Simulation summary

Calculations on a sheet of orthorhombic CuGeO3 (Pmma) (1 layer) with LDA (remark: not the ground state) yield a largest atomic spin magnetic moment of 0.000 μB.
With HISS, we obtain for rhombohedral NaTbS$_{2}$ (11-20) (R-3m) (4.0 Å film) a largest atomic spin magnetic moment of 5.974 μB.